Simulation summary

1. Ir7Pb6Y4 [Im-3m, cubic]: LDA average DOS within approximately ±0.4 eV of the Fermi level 0.421 states/eV per atom
2. Al3AsN2 [I-4m2, tetragonal]: r2SCAN average DOS within approximately ±0.2 eV of the Fermi level 0.047 states/eV per atom
3. Ge2Ir2U [I4/mmm, tetragonal], +3% biaxial strain in the (001) plane, other dimensions held: v2-sregTM (remark: not the ground state) average DOS within approximately ±0.2 eV of the Fermi level 1.616 states/eV per atom, spin polarisation near the Fermi level 74.48 %, highest spin moment of any atom 2.322 μB
4. GaMnRu2 [R-3m, rhombohedral], -0.75% biaxial strain in the (10-10) plane: HSE12s magnetic moment 0.10 μ_B/atom